{"formula": "mimetite (As3ClO12Pb5)", "measured": "refractive index 2.12 (mimetite, at 589 nm, anisotropic crystal), size of the birefringence 0.01 (mimetite, at 589 nm)", "xc": "r2SCAN shifted to the HSE06 gap + SOC", "refractive index n (λ → ∞)": 2.11, "high-frequency relative permittivity": 4.43, "real refractive index (589 nm)": 2.18, "double refraction at long wavelengths": 0.017, "birefringence at a wavelength of 589 nm": 0.020, "reciprocal dispersive power": 22}
{"formula": "BiPd6Sb2", "sg": "P-62m", "xc": "r2SCAN", "⟨q_Bader⟩(Pd) [e]": -0.23, "⟨q_Bader⟩(Bi) [e]": 0.45, "⟨q_Bader⟩(Sb) [e]": 0.47}
{"formula": "AgTi2Zn3", "sg": "P4/mmm", "xc": "r2SCAN", "ε2^inter(0.5 eV)": 60, "ε2^inter(0.75 eV)": 39, "ε2^inter(1 eV)": 33, "ε2^inter(1.25 eV)": 29, "ε2^inter(1.5 eV)": 27, "ε2^inter(2 eV)": 17}
{"formula": "Ca2MnIrO6", "sg": "P21/m", "xc": "r2SCAN+U", "theoretical smallest direct band-gap energy Eg,dir [eV]": 0.23}
{"formula": "Ge4Mn4Sr3", "sg": "I-43m", "xc": "r2SCAN", "minimum manganese–germanium bond distance d_min [Å]": 2.52, "minimum strontium–germanium bond distance d_min [Å]": 3.25}
{"formula": "Ra2STe", "sg": "R-3m", "xc": "r2SCAN+rVV10", "theoretical bandgap energy [eV]": 2.13}
{"formula": "LaNiSn", "sg": "P-62m", "xc": "r2SCAN", "400–700 nm absorption cross section per volume of a sphere in water in the small-particle limit [μm²/μm³]": 12, "700–1350 nm absorption cross section per volume of a sphere in water in the small-particle limit [μm²/μm³]": 3.8}
{"formula": "O20Sn7Ti3", "sg": "Cmmm", "xc": "r2SCAN", "number of electrons in occupied 3d states per Ti atom": 1.9, "centre of gravity of the occupied Ti 3d states with respect to the top of the valence band [eV]": -3.39, "number of electrons in occupied 5s states per Sn atom": 0.6, "centre of gravity of the occupied Sn 5s states with respect to the top of the valence band [eV]": -6.72, "number of electrons in occupied 5p states per Sn atom": 0.8, "centre of gravity of the occupied Sn 5p states with respect to the top of the valence band [eV]": -4.14}
{"formula": "BaCuGe", "sg": "Pnma", "xc": "r2SCAN", "mean imaginary dielectric constant ε₂ due to interband transitions at wavelengths of 800 to 2500 nm": 14}
{"formula": "SrCr10O15", "sg": "Cmce", "xc": "r2SCAN+U shifted to the HSE06 gap", "refractive index n (λ → ∞)": 3.14, "high-frequency relative permittivity": 9.88, "real refractive index (589 nm)": 1.50, "double refraction at long wavelengths": 0.894, "birefringence at a wavelength of 589 nm": 1.109, "direct-transition absorption onset at α = 1 × 10⁴ cm⁻¹ [eV]": 0.97}
{"formula": "Ba3In5", "sg": "Cmcm", "xc": "r2SCAN", "free-carrier plasma frequency [eV]": 2.10, "root-mean-square Fermi velocity [×10⁵ m/s]": 3.97, "ρ0λ product [×10⁻¹⁶ Ω m²]": 46.7, "lowest plasma frequency ωp [eV]": 1.66, "largest principal value of ωp [eV]": 2.72, "resistivity–mean free path product along the best axis [×10⁻¹⁶ Ω m²]": 26.7}
{"formula": "BiCaPd", "sg": "Pnma", "xc": "r2SCAN", "minimum palladium–bismuth bond distance d_min [Å]": 2.77, "minimum calcium–palladium bond distance d_min [Å]": 3.24}